Computed values

According to r2SCAN+rVV10, the (001) facet of K$_{2}$CuNbSe$_{4}$ (potassium copper niobium selenide) (Fddd) has an ionization energy of 4.54 eV. According to r2SCAN, TaAlB4 (P6/mmm) has a G of 186 GPa and a modulus of elasticity of 442 GPa. At the r2SCAN level, Ag$_{7}$S$_{4}$ (silver sulfide) (P2$_{1}$) shows a ΔH$_{f}$ of -0.07 eV atom⁻¹. At the r2SCAN+rVV10 level, In$_{4}$Si$_{6}$Te$_{2}$TiZr$_{3}$ (P2$_{1}$/m) shows a magnetization M of 0.00 μ_B/atom. According to r2SCAN, the scheelite-type DyO$_{4}$V (213) surface has an E$_{surf}$ of 1.11 J/m2. According to r2SCAN+rVV10, the SiC$_{2}$H$_{3}$F$_{3}$ (011) surface (Pma2) has an E$_{surf}$ of 0.10 J/m2. At the r2SCAN level, LuCoP (lutetium cobalt phosphide) (Pnma) shows a density of 9.85 g/cm³, a signed distance to the hull of all other phases (positive above) of 139 meV atom⁻¹, a cohesive energy of 5.20 eV atom⁻¹ and a density of states at the Fermi level of 0.18 per eV per atom. At the r2SCAN level, Cu$_{4}$NiGa$_{3}$Te$_{8}$ (copper nickel gallium telluride) (P$\bar{4}$) shows a magnetization M of 0.00 μ_B/atom.